DFT results

formula, space group, case, theory, result
MgH₂OCl₂, Pnma, "(100)-oriented surface, t_film = 13.2 Å", PBEsol, surface energy γ 0.2 J/m2
Al₂CoTeO₈, Cmmm, "neutral V_{O} center (next to 2 Al and 1 Te), 24-site supercell", r2SCAN, average nearest-neighbor outward relaxation at the defect site 0.222 Å; max. displacement of host atoms 0.262 Å